Computed values

gas-phase reaction WO2F2 → WO2F + F / a collision-limit estimate on ωB97M(2)//PBE0-D3(BJ) with Lindemann falloff (remark: not checked against measurements) / log10 of the upper limit to the rate constant in s⁻¹ at 300 °C in 100 Pa of N₂ -35.6
H₃PO₄-induced Si–O bond rupture in the HSQ model compound SiH(OH)₂–OSiH₃ in aqueous media, with 3 extra explicit water molecules and 1 M etchant, via an associative route / r2SCAN-D4/SMD//B3LYP-D4 (remark: this method missed its lab check) / ΔGPC relative to isolated reactants (T = 25 °C) 20.2 kJ/mol
monoclinic P21/c ZrO₂ doped with 12.5% Ce on the cation sites, Zr₂₈Ce₄O₆₄ SQS supercell, one configuration, matched to the polar phase's (001) plane at -2% biaxial strain, own lowest-energy orientation / r2SCAN+rVV10 (remark: not checked against measurements; the monoclinic phase is strongly distorted) / average clamped static dielectric constant 22.0 / static relative permittivity perpendicular to the film plane, strain held fixed, long axis along the normal and twofold axis lying in the plane 19.4 / orientationally averaged ε∞ 5.11 / lowest principal static κ at fixed strain 19.3 / intermediate principal low-frequency dielectric constant at constant strain, ionic plus electronic 20.8 / largest eigenvalue of the static dielectric tensor at fixed strain 25.9
monoclinic Al₃YN₄ (Cm), yttrium-site lanthanum, ordered phase of the alloy / HSE06 (remark: less sure for a partly filled d or f shell; the host's gap may be too narrow) / (+1/0) donor level above the valence band 0.51 eV / (+1/0) donor level below the conduction band 3.23 eV
amorphous InGaZnO_x (In/Ga/Zn molar ratio 2/1/1), O atom (of a hydroxyl; neighbours Zn at 1.97 Å (which has 4 O), Zn at 2.02 Å (4 O), In at 2.24 Å (6 O); H at 1.006 Å; 1.01 Å from the defect) at interstitial H (charge +1; as a hydroxyl; nearest metals Zn at 2.2 Å, Ga at 2.4 Å, Zn at 2.4 Å, In at 2.6 Å and In at 2.8 Å) / r2SCAN (remark: not checked against measurements; a learned potential made the glass; without the cell's charged background, about 0.2 eV higher per unit of positive charge; with the core hole its sign may differ) / O 1s binding energy shift in the initial-state approximation, relative to the O mean in the pristine film 0.88 eV / initial-state contribution to the O 1s binding energy shift, referenced to the same atom with no defect present 1.68 eV
Os2Al3 (I4/mmm), randomly placed Os atoms on Al sites, 6.0 per 100 lattice sites, or 10% of the Al sites, begun with parallel moments / PBEsol / density 12.3 g/cm3 / relative volume difference from the pristine crystal with the same number of sites (uncertain by 0.5 percentage points or more) 0.6 %
wurtzite aluminium nitride (P6₃mc), aluminum-site boron, charge +1, spin 1/2, about Cs symmetry, nucleus: N with 4 Al at 1.88 to 1.91 Å, 2.91 Å from the atom with the most spin, mean of 2 alike / HSE06 / ¹⁴N Fermi contact hyperfine constant 3.48 MHz / nitrogen-14 anisotropic hyperfine parameter (A∥ − a)/2 2.26 MHz / ¹⁴N NQCC 0.09 MHz / N↑ − N↓ in the atom's Voronoi cell 0.038 electrons / s-orbital spin population in the atom's PAW sphere 0.002 electrons / p-orbital spin population in the atom's PAW sphere 0.029 electrons
zinc-blende gallium monoarsenide (F-43m), sodium in an interstitial position, q = +1, without phonon-carrier scattering / HSE06 (partly with r2SCAN force constants) + T-matrix and Boltzmann transport (remark: the same calculation in r2SCAN missed its lab check on dopants that give free carriers; the defect's scattering is probably a little low) / lattice thermal conductivity (LTC) with 1 × 10^17 defects/cm^3 at T = 300 K 46.2 W m⁻¹ K⁻¹ / phonon thermal conductivity at 300 K and a defect density of 1 × 10¹⁸ cm⁻³ 46.0 W m⁻¹ K⁻¹ / lattice thermal conductivity at 300 K for a defect concentration of 1 × 10¹⁹ cm⁻³ 44.1 W m⁻¹ K⁻¹ / lattice thermal conductivity κL (300 K, 1e20 defects/cm³) 34.3 W m⁻¹ K⁻¹ / lattice thermal conductivity at 300 K for a defect concentration of 1 × 10²¹ cm⁻³ 18.4 W m⁻¹ K⁻¹
a free-standing (110) film of 6 cation layers cut from tetragonal (P42/nmc) Hf0.5Zr0.5O2, indexed on a 3.6 × 3.6 × 5.2 Å cell, Hf and Zr in alternate planes, at +3% biaxial strain, bare, held to its symmetry / r2SCAN+rVV10 (remark: not checked against measurements; keeps its phase only while its symmetry is held) / out-of-plane distance between metal-ion layers 1 and 2, numbered from each free surface and averaged over the two 2.546 Å / out-of-plane distance between metal-ion layers 2 and 3, numbered from each free surface and averaged over the two 2.530 Å / out-of-plane distance between metal-ion layers 3 and 4, numbered from each free surface and averaged over the two 2.514 Å
gas-phase reaction Zr(NMe2)2 → Zr(NMe2) + NMe2 / r2SCAN-D4//PBE0-D3(BJ) (remark: not checked against measurements; a ground state's spin is unsure) / reaction enthalpy for bond cleavage at 298 K 372.9 kJ/mol
regular Ga-O bond near the interface of amorphous Al2O3 on β-Ga2O3(-201), 1.8 Å into the β-Ga2O3 from interface 1, total charge 0, reaction: Ga-O + H2 → Ga-H + H-O / r2SCAN + harmonic transition-state theory (remark: one path at one site in one model; an end point may not be fully relaxed; the products have a lower arrangement; only H's modes are counted; no tunnelling; not checked against measurements) / factor by which the reverse reaction is faster with hydrogen than with deuterium at 125 °C 2.0 / factor by which the reverse reaction is faster with hydrogen than with deuterium at 400 °C 1.6
wurtzite gallium mononitride, gallium-site manganese / r2SCAN with HSE06 band edges (remark: such peaks were too low in GaN; this method missed its lab check on levels) / luminescence band maximum for radiative capture of an electron by the defect with charge +1 1.20 eV
anatase cell of 16 TiO₂ units with 1 Al and 1 V occupying Ti positions, lowest-energy configuration found, zero stress, space group P1 / r2SCAN+rVV10 (remark: not checked against measurements) / min(a, b, c) 3.759 Å / intermediate lattice parameter 3.773 Å / largest of the lattice constants a, b and c 9.459 Å / volume per f.u. 33.53 Å3 / maximum displacement d_max from ideal sites 0.20 Å
MnP-type iridium monosilicide (Pnma) / LAK (remark: not checked against measurements; the lattice has imaginary phonons at 295 K in one or more functionals) / ballistic conductance per unit area across the (111) plane 0.567 ×10¹⁵ S/m² / orientation-averaged ballistic conductance per unit area 0.433 ×10¹⁵ S/m²
amorphous InGaZnO₄ quenched at 3 K/ps, O atom (bonded to 1 In, 1 Ga and 2 Zn; 2.88 Å from the defect) at interstitial H (charge -1; as H on metal; nearest metals In at 1.7 Å, Zn at 2.5 Å, Ga at 2.7 Å, Ga at 2.7 Å and Ga at 3.6 Å) / LAK on r2SCAN geometries (remark: such values missed their lab check; a learned potential made the glass; usually not the lowest form at this charge; includes a lasting rearrangement of the glass) / ¹⁷O quadrupolar coupling constant C_Q 2.71 MHz
Al(acac) adsorbed on Ru(0001), acac: acetylacetonate / rev-vdW-DF2 / q_ads (Bader) 0.05 e / adsorption-induced work function shift Δφ for a surface area of 1.02 nm² per adsorbate -1.04 eV / highest adsorbate normal-mode frequency (harmonic approximation) 3032 cm-1